DFT results

1. non-crystalline In-Ga oxide of metal composition In:Ga = 1:2, O atom (bonded to 3 Ga; 3.37 Å from the defect) at interstitial H (charge +1; as a hydroxyl; nearest metals Ga at 2.4 Å, Ga at 2.4 Å, Ga at 3.0 Å, Ga at 3.1 Å and In at 3.4 Å): LAK on r2SCAN geometries (remark: such values missed their lab check; a learned potential made the glass) ¹⁷O quadrupolar coupling constant C_Q 6.01 MHz
2. amorphous mixed oxide of indium, gallium and zinc in the atomic proportions 1:3:6, O atom (bonded to 4 Zn; 2.60 Å from the defect) at an O vacancy holding one H (charge -1; as H on metal; the missing O was bonded to 1 Ga and 3 Zn; nearest metals Zn at 1.5 Å, Ga at 1.7 Å, Zn at 2.0 Å, Zn at 2.3 Å and Ga at 3.5 Å): r2SCAN (remark: such values missed their lab check; a learned potential made the glass; metals trap two of the electrons, and in HSE06 such forms are almost never as stable as charge +1) ¹⁷O quadrupolar coupling constant C_Q -2.23 MHz, η$_Q$ 0.67
3. non-crystalline Ga-Zn oxide of metal composition Ga:Zn = 2:1, O atom (bonded to 2 Ga and 1 Zn; 3.08 Å from the defect) at an O vacancy holding two H (charge +2; as one H on metal and a hydroxyl; the missing O was bonded to 2 Ga and 1 Zn; nearest metals Zn at 1.7 Å, Ga at 1.8 Å, Ga at 3.1 Å, Ga at 3.3 Å and Ga at 3.3 Å): r2SCAN (remark: such values missed their lab check; a learned potential made the glass; includes a lasting rearrangement of the glass) ¹⁷O quadrupolar coupling constant C_Q 4.10 MHz, η$_Q$ 0.67
4. amorphous mixed oxide of indium, gallium and zinc in the atomic proportions 4:2:3, O atom (bonded to 4 In; 3.93 Å from the defect) at an O vacancy (charge 0; the missing O was bonded to 1 In, 1 Ga and 2 Zn; nearest metals Ga at 1.5 Å, Zn at 1.7 Å, Zn at 2.1 Å, In at 2.4 Å and Zn at 3.4 Å): HSE06 on r2SCAN geometries (remark: such values missed their lab check; a learned potential made the glass) ¹⁷O quadrupolar coupling constant C_Q 2.60 MHz
5. amorphous In-Ga-Zn oxide (In:Ga:Zn = 2:1:3), O atom (bonded to 1 In, 1 Ga and 2 Zn at 1.88 to 2.23 Å), defect-free, quenched sample 4: LAK on r2SCAN geometries (remark: such values missed their lab check; a learned potential made the glass) ¹⁷O quadrupolar coupling constant C_Q 2.46 MHz
6. amorphous In-Zn oxide (In:Zn = 5:1), O atom (bonded to 4 In; 2.93 Å from the defect) at an O vacancy holding one H (charge +1; as H on metal; the missing O was bonded to 3 In; nearest metals In at 2.1 Å, In at 2.3 Å, In at 2.4 Å, Zn at 3.1 Å and In at 3.8 Å): r2SCAN (remark: such values missed their lab check; a learned potential made the glass) ¹⁷O quadrupolar coupling constant C_Q 3.38 MHz, η$_Q$ 0.70
7. amorphous mixed oxide of indium, gallium and zinc in the atomic proportions 2:1:2, O atom (bonded to 2 In and 1 Ga at 1.84 to 2.15 Å), no defects, quench #5: r2SCAN with semicore states (remark: such values missed their lab check; a learned potential made the glass) ¹⁷O quadrupolar coupling constant C_Q 5.93 MHz
8. non-crystalline In-Zn oxide of metal composition In:Zn = 1:3, O atom (bonded to 1 In and 4 Zn; to 1 In and 3 Zn without the defect; 3.74 Å from the defect) at an O vacancy holding one H (charge -1; as H on metal; the missing O was bonded to 1 In and 3 Zn; nearest metals Zn at 1.9 Å, Zn at 2.1 Å, Zn at 2.1 Å, In at 2.2 Å and Zn at 3.1 Å): HSE06 on r2SCAN geometries (remark: such values missed their lab check; a learned potential made the glass; it may ionize in a larger cell; metals trap two of the electrons, and in HSE06 such forms are almost never as stable as charge +1; the sign means little, as η is near 1) ¹⁷O quadrupolar coupling constant C_Q -1.49 MHz
9. amorphous mixed oxide of indium, gallium and zinc in the atomic proportions 2:3:1, O atom (bonded to 3 Ga at 1.84 to 2.32 Å), no defects, quench #4: r2SCAN with semicore states (remark: such values missed their lab check; a learned potential made the glass) ¹⁷O quadrupolar coupling constant C_Q 4.96 MHz
10. amorphous InGaZnO$_4$ cooled from the melt at 3 K/ps, O atom (bonded to 1 Ga and 3 Zn; 4.00 Å from the defect) at an O vacancy (charge 0; the missing O was bonded to 2 In and 2 Zn; nearest metals In at 1.9 Å, In at 1.9 Å, Zn at 2.2 Å, Zn at 2.3 Å and Ga at 3.4 Å): r2SCAN (remark: such values missed their lab check; a learned potential made the glass) ¹⁷O quadrupolar coupling constant C_Q 3.06 MHz, η$_Q$ 0.59
11. non-crystalline Ga-Zn oxide of metal composition Ga:Zn = 1:2, O atom (bonded to 1 Ga and 3 Zn; 3.99 Å from the defect) at an O vacancy with one H 2.6 Å away (charge -1; as H on metal; the missing O was bonded to 4 Zn; the metals nearest to the vacant site are Zn at 1.5 Å, Zn at 1.6 Å, Zn at 1.8 Å, Zn at 2.1 Å and Zn at 3.5 Å): HSE06 on r2SCAN geometries (remark: such values missed their lab check; a learned potential made the glass; metals trap two of the electrons, and in HSE06 such forms are almost never as stable as charge +1) ¹⁷O quadrupolar coupling constant C_Q -2.57 MHz
12. non-crystalline In-Ga oxide of metal composition In:Ga = 3:1, O atom (bonded to 3 In; 3.92 Å from the defect) at interstitial H (charge +1; as a hydroxyl; nearest metals In at 2.5 Å, In at 2.7 Å, In at 2.9 Å, In at 3.2 Å and In at 3.3 Å): LAK on r2SCAN geometries (remark: such values missed their lab check; a learned potential made the glass) ¹⁷O quadrupolar coupling constant C_Q 6.11 MHz
13. amorphous mixed oxide of indium, gallium and zinc in the atomic proportions 3:1:1, O atom (bonded to 1 In, 1 Ga and 2 Zn; 3.27 Å from the defect) at an O vacancy with one H 2.2 Å away (charge -1; as H on metal; the missing O was bonded to 2 In and 1 Zn; the metals nearest to the vacant site are In at 1.6 Å, Zn at 1.7 Å, In at 2.4 Å, Ga at 3.3 Å and In at 3.5 Å): r2SCAN (remark: such values missed their lab check; a learned potential made the glass; it may ionize in a larger cell; metals trap two of the electrons, and in HSE06 such forms are almost never as stable as charge +1) ¹⁷O quadrupolar coupling constant C_Q -1.71 MHz, η$_Q$ 0.80
14. non-crystalline Ga-Zn oxide of metal composition Ga:Zn = 1:1, O atom (bonded to 2 Ga and 1 Zn at 1.85 to 2.00 Å), no defects, quench #8: r2SCAN with semicore states (remark: such values missed their lab check; a learned potential made the glass) ¹⁷O quadrupolar coupling constant C_Q 5.33 MHz
15. non-crystalline Ga$_2$O$_3$, O atom (bonded to 3 Ga; 3.49 Å from the defect) (the higher in coupling of 2 such) at interstitial H (charge -1; as H on metal; nearest metals Ga at 1.7 Å, Ga at 1.9 Å, Ga at 2.8 Å, Ga at 3.2 Å and Ga at 3.3 Å): LAK on r2SCAN geometries (remark: such values missed their lab check; a learned potential made the glass; usually not the lowest form at this charge) ¹⁷O quadrupolar coupling constant C_Q 5.01 MHz
16. non-crystalline Ga-Zn oxide of metal composition Ga:Zn = 5:1, O atom (bonded to 2 Ga and 1 Zn; 1.92 Å from the defect) at interstitial H (charge +1; as a hydroxyl; nearest metals Ga at 2.4 Å, Ga at 2.4 Å, Ga at 2.8 Å, Zn at 2.9 Å and Ga at 3.0 Å): LAK on r2SCAN geometries (remark: such values missed their lab check; a learned potential made the glass) ¹⁷O quadrupolar coupling constant C_Q 4.54 MHz
17. amorphous In-Ga-Zn oxide (In:Ga:Zn = 1:3:2), O atom (of a hydroxyl; neighbours Zn at 2.08 Å (which has 4 O), Zn at 2.08 Å (4 O), In at 2.17 Å (6 O); H at 0.987 Å; 0.99 Å from the defect) at interstitial H (charge +1; as a hydroxyl; nearest metals Zn at 2.5 Å, Zn at 2.5 Å, In at 2.6 Å, In at 2.7 Å and In at 2.8 Å): r2SCAN (remark: such values missed their lab check; a learned potential made the glass) ¹⁷O quadrupolar coupling constant C_Q -5.06 MHz, η$_Q$ 0.26
18. non-crystalline In-Ga oxide of metal composition In:Ga = 2:1, O atom (bonded to 2 In and 2 Ga at 1.91 to 2.32 Å), no defects, quench #7: LAK on r2SCAN geometries (remark: such values missed their lab check; a learned potential made the glass) ¹⁷O quadrupolar coupling constant C_Q 2.55 MHz
19. non-crystalline In-Ga oxide of metal composition In:Ga = 1:5, O atom (bonded to 3 Ga; 2.66 Å from the defect) at an O vacancy with two H 4.0 and 5.8 Å away (charge +2; as one H on metal and a hydroxyl; the missing O was bonded to 3 Ga; the metals nearest to the vacant site are Ga at 2.1 Å, Ga at 2.2 Å, Ga at 2.6 Å, Ga at 2.8 Å and Ga at 3.0 Å): LAK on r2SCAN geometries (remark: such values missed their lab check; a learned potential made the glass; includes a lasting rearrangement of the glass) ¹⁷O quadrupolar coupling constant C_Q 5.63 MHz
20. non-crystalline In-Zn oxide of metal composition In:Zn = 2:1, O atom (bonded to 4 In; 3.19 Å from the defect) at an O vacancy with one H 3.1 Å away (charge -1; as H on metal; the missing O was bonded to 3 In; the metals nearest to the vacant site are In at 1.5 Å, In at 2.1 Å, In at 2.4 Å, Zn at 2.4 Å and In at 3.6 Å): HSE06 on r2SCAN geometries (remark: such values missed their lab check; a learned potential made the glass; it may ionize in a larger cell; metals trap two of the electrons, and in HSE06 such forms are almost never as stable as charge +1; includes a lasting rearrangement of the glass) ¹⁷O quadrupolar coupling constant C_Q -1.84 MHz
21. amorphous mixed oxide of indium, gallium and zinc in the atomic proportions 1:1:2, O atom (bonded to 1 In, 1 Ga and 1 Zn; to 2 In, 1 Ga and 1 Zn without the defect; 2.43 Å from the defect) at an O vacancy with one H 3.1 Å away (charge -1; as H on metal; the missing O was bonded to 1 In, 1 Ga and 2 Zn; the metals nearest to the vacant site are In at 1.7 Å, In at 2.1 Å, Zn at 2.2 Å, Ga at 2.7 Å and Zn at 3.2 Å): HSE06 on r2SCAN geometries (remark: such values missed their lab check; a learned potential made the glass; metals trap two of the electrons, and in HSE06 such forms are almost never as stable as charge +1; includes a lasting rearrangement of the glass) ¹⁷O quadrupolar coupling constant C_Q 4.58 MHz
22. non-crystalline In$_2$O$_3$, O atom (bonded to 3 In; 3.58 Å from the defect) at interstitial H (charge -1; as a hydroxyl; nearest metals In at 2.6 Å, In at 2.7 Å, In at 2.7 Å, In at 2.8 Å and In at 2.9 Å): LAK on r2SCAN geometries (remark: such values missed their lab check; a learned potential made the glass; it may ionize in a larger cell; metals trap two of the electrons, and in HSE06 such forms are almost never as stable as charge +1; includes a lasting rearrangement of the glass) ¹⁷O quadrupolar coupling constant C_Q 5.00 MHz
23. amorphous mixed oxide of indium, gallium and zinc in the atomic proportions 3:2:1, O atom (bonded to 3 In and 1 Zn; 3.35 Å from the defect) at an O vacancy (charge +2; the missing O was bonded to 1 Ga and 3 Zn; nearest metals Zn at 2.4 Å, Zn at 2.5 Å, Zn at 2.6 Å, Ga at 2.7 Å and In at 3.1 Å): HSE06 on r2SCAN geometries (remark: such values missed their lab check; a learned potential made the glass) ¹⁷O quadrupolar coupling constant C_Q 2.16 MHz
24. amorphous mixed oxide of indium, gallium and zinc in the atomic proportions 1:1:4, O atom (bonded to 1 Ga and 3 Zn; 3.27 Å from the defect) at an O vacancy holding one H (charge -1; as H on metal; the missing O was bonded to 1 Ga and 2 Zn; nearest metals Ga at 1.6 Å, Zn at 1.7 Å, Zn at 2.3 Å, Zn at 3.1 Å and Zn at 3.2 Å): r2SCAN (remark: such values missed their lab check; a learned potential made the glass; metals trap two of the electrons, and in HSE06 such forms are almost never as stable as charge +1) ¹⁷O quadrupolar coupling constant C_Q -3.17 MHz, η$_Q$ 0.34